First-principles data

crystal & symmetry & system & theory & remark & isotropic ¹⁸¹Ta hyperfine coupling a [MHz] \\
\hline
HfZrO4 & Pc & Ta on Hf's site next to Y on Zr's site, polar orthorhombic phase, Hf and Zr in alternate (001) planes, charge -1, spin 1/2, about C1 symmetry, nucleus: Ta with 7 O at 1.95 to 2.29 Å, part of the defect and with the most spin & PBEsol on HSE06 geometries & transition-metal guests' couplings missed their lab check; much of the isotropic part may be the PAW potential's error; the PAW potential made test molecules' isotropic parts too large; the orbital term is left out, and may be large; the isotropic part lacks core polarization & -235 \\
monoclinic hafnium oxide & - & ($\mathrm{H_{i}}$–$\mathrm{Ta_{Hf}}$) defect complex, charge -1, spin 1/2, about C1 symmetry, nucleus: Ta with 1 H at 1.79 Å and 7 O at 2.07 to 2.31 Å, part of the defect and with the most spin & HSE06 hybrid DFT & transition-metal guests' couplings missed their lab check; much of the isotropic part may be the PAW potential's error; the PAW potential made test molecules' isotropic parts too large; the orbital term is left out, and may be large; the isotropic part lacks core polarization; in a test radical the isotropic part was over 25% off the all-electron value & -519 \\
alpha-alumina & R-3c & $\mathrm{Ta_{Al}}$ center, charge +1, spin 1/2, about C1 symmetry, nucleus: Ta with 6 O at 1.91 to 2.09 Å, part of the defect and with the most spin & HSE06 hybrid DFT & transition-metal guests' couplings missed their lab check; much of the isotropic part may be the PAW potential's error; the PAW potential made test molecules' isotropic parts too large; the orbital term is left out, and may be large; the isotropic part lacks core polarization; in a test radical the isotropic part was over 25% off the all-electron value & -486 \\
baddeleyite (zirconia) & - & ($\mathrm{Ta_{Zr}}$–$\mathrm{N_{O}}$) defect complex, charge +1, spin 1/2, on the O site with 3 Zr at a mean 2.09 Å, about C1 symmetry, nucleus: Ta with 6 O at 1.93 to 2.20 Å and 1 N at 2.03 Å, part of the defect, 2.03 Å from the atom with the most spin & HSE06 hybrid DFT & transition-metal guests' couplings missed their lab check; this charge is never the stable one; the PAW potential made test molecules' isotropic parts too large; the isotropic part lacks core polarization; in a test radical the isotropic part was over 25% off the all-electron value & -72.3 \\
rutile SnO2 & P42/mnm & Ta on Sn's site next to Zn on Sn's site, charge +1, spin 1, about C1 symmetry, nucleus: Ta with 6 O at 1.86 to 2.09 Å, part of the defect, 4.9 Å from the atom with the most spin & HSE06 hybrid DFT & transition-metal guests' couplings missed their lab check; the PAW potential made test molecules' isotropic parts too large; the isotropic part lacks core polarization; in a test radical the isotropic part was over 25% off the all-electron value & -0.39 \\